First-principles data

Formula  Symmetry  Case  Functional  Remark  Result
AgBiZn  C2/m  -  hybrid DFT (HSE06)  -  electronic density of states near the Fermi level (within about 0.4 eV) 0.205 states/eV per atom
InGa2P3  Pmn21  C substituting for P (next to 1 Ga and 3 In), 1 in 12  OFR2  -  substitutional energy 2.62 eV
CaSc4Zn5  P4/mmm  -  DFT-PBEsol  -  electronic density of states near the Fermi level (within about 0.2 eV) 0.830 states/eV per atom; Hill-averaged shear modulus GH 42.87 GPa; Hill-averaged Young's modulus 107.1 GPa; C11 103.9 GPa; C12 53.42 GPa; C13 54.77 GPa
CoPdScZn  F-43m  gold-for-palladium substitution, 1 out of 8  DFT (r2SCAN)  -  unit-cell parameter a 6.199 Å; average distance from the dopant site to its 8 nearest neighbors 2.722 Å; atomic volume change ΔΩ/Ω0 4.049 %
AlB2-type titanium diboride  P6/mmm  -  AM05  -  electronic density of states near the Fermi level (within about 0.4 eV) 0.136 states/eV per atom
Na2O6TeZr  R-3  -  DFT (r2SCAN)  -  calculated minimum direct band gap 3.626 eV
AlCa2Zn7  P-4m2  neutral zinc monovacancy (site 3 of 5), 30-atom simulation cell  DFT (r2SCAN)  -  electronic density of states near the Fermi level (within about 0.4 eV) 0.465 states/eV per atom
InGa4P4As  Cm  (010) surface, 5.9 Å film  hybrid DFT (HSE06)  -  calculated Eg 1.06 eV
caesium bromide  -  thin (10-10)-oriented layer, about 13 Å thick, with thallium in place of the outermost cesium  DFT-PBEsol  -  CBM depth below vacuum 2.24 eV
MnSb2O6  P-31m  Bi substituting for Sb, 16.7% Bi  PBEsol+DMFT  -  maximum long-time d-shell magnetic moment in the paramagnetic phase 4.878 μB; largest instantaneous d-shell moment m_inst 4.890 μB
Sc2SbS  R-3m  Se substituting for S, 1 in 7  r²SCAN-L  doubtful: it includes the strain energy of another functional's geometry  substitutional energy 0.50 eV
CoNi5 (110)  P4/mmm  5.2 Å thick layer  DFT (r2SCAN)  doubtful: it includes the strain energy of another functional's geometry  E_surf 2.55 J/m²
ordered W0.5Mo0.5Al (110)  P4mm  11.4 Å thick layer  DFT-PBEsol  -  calculated Eg 0.00 eV
CuNbSe2 (11-20)  P63mc  8.8 Å thick layer  DFT (r2SCAN)  -  E_surf 1.00 J/m²
GeW3  Pm-3n  neutral tungsten-on-germanium antisite, 32-atom supercell, W-rich conditions  hybrid DFT (HSE06)  doubtful: it includes the strain energy of another functional's geometry  formation energy 0.96 eV
RbS2Sb  P-1  arsenic-for-sulfur substitution (site 4 of 4), 1 out of 16  hybrid DFT (HSE06)  -  calculated width of the largest electronic gap close to EF 1.178 eV; calculated occupied-unoccupied gap 1.178 eV; total magnetic moment per cell 1 μB